Within r2SCAN molecular dynamics, one impact of a neutral 25 eV Ar atom on bare Si(111), with adatoms and rest atoms (2×2) (incident along the normal, on a line that passes 1.28 Å from Si 1.3 Å below the top and 1.35 Å from Si 1.8 Å below the top, slab at 0 K) (remark: one trajectory, not a mean) is found to have a greatest depth of the Ar (below the host's highest atom, negative above it) of 3.28 Å, a closest approach of the projectile to any Si atom of 1.75 Å and a greatest recoil energy of any of the slab's Si atoms of 4.23 eV.
One impact of a neutral 25 eV Ar atom on amorphous SiO2 with 4.1 Si-CH3 per nm² (incident along the normal, aimed at a point 0.1 Å from the middle of the widest gap between the top atoms, on a line that passes 1.83 Å from O 1.7 Å below the top and 1.53 Å from O 2.5 Å below the top, slab at 0 K) was studied in RPBE molecular dynamics (remark: not checked against measurements; one trajectory, not a mean; a learned potential made the glass), where its greatest depth of the Ar (below the host's highest atom, negative above it) equals 3.07 Å and its greatest recoil energy of any of the slab's atoms equals 4.10 eV.
One impact of a neutral 15 eV Ar atom on Mo(110), with half a layer of O in threefold hollows (2×1) (incident along the normal, aimed at a point 0.1 Å from the highest Mo atom, on a line that passes 1.77 Å from O 1.1 Å above the top and 1.78 Å from O 1.1 Å above the top, slab at 0 K) was studied in r2SCAN molecular dynamics (remark: one trajectory, not a mean), where its greatest depth of the Ar (below the host's highest atom, negative above it) equals -1.61 Å, its closest approach of the projectile to any Mo atom equals 1.74 Å, its closest approach of the projectile to any O atom equals 2.13 Å, its greatest recoil energy of any of the slab's Mo atoms equals 5.55 eV and its greatest recoil energy of any of the slab's O atoms equals 1.14 eV.
One impact of a neutral 25 eV Ar atom on HCl-dosed β-Si3N4(0001) (2.7 nm⁻² HCl on 6.0 nm⁻² NH2 and 6.0 nm⁻² NH) (incident along the normal, aimed at a point 0.1 Å from the highest Si atom, on a line that passes 1.66 Å from H 4.3 Å above the top and 1.73 Å from N 3.3 Å above the top, slab at 0 K) was studied in r2SCAN molecular dynamics (remark: one trajectory, not a mean), where its greatest depth of the Ar (below the host's highest atom, negative above it) equals 0.63 Å, its closest approach of the projectile to any Cl atom equals 2.48 Å, its closest approach of the projectile to any H atom equals 1.62 Å, its closest approach of the projectile to any N atom equals 1.89 Å and its closest approach of the projectile to any Si atom equals 2.40 Å.
Within r2SCAN molecular dynamics, one impact of a neutral 50 eV Ar atom on 1L-MoS2 (incident at 75° from the normal, on a line that passes 1.18 Å from S at the top and 0.63 Å from S at the top, slab at 0 K) (remark: one trajectory, not a mean) is found to have a greatest depth of the Ar (below the host's highest atom, negative above it) of -1.71 Å, a closest approach of the projectile to any S atom of 1.88 Å, a greatest recoil energy of any of the slab's S atoms of 2.40 eV and a greatest recoil energy of any of the slab's Mo atoms of 0.88 eV.
One impact of a neutral 25 eV Ar atom on fluorinated monoclinic HfO2(-111), with 18.3 F per nm² (incident at 55° from the normal, on a line that passes 1.61 Å from F 1.2 Å above the top and 1.79 Å from F 0.3 Å above the top, slab at 0 K) was studied in r2SCAN molecular dynamics (remark: one trajectory, not a mean), where its greatest depth of the Ar (below the host's highest atom, negative above it) equals -1.22 Å, its closest approach of the projectile to any F atom equals 1.66 Å, its closest approach of the projectile to any Hf atom equals 2.29 Å, its closest approach of the projectile to any O atom equals 2.79 Å, its greatest recoil energy of any of the slab's O atoms equals 4.04 eV and its greatest recoil energy of any of the slab's Hf atoms equals 1.17 eV.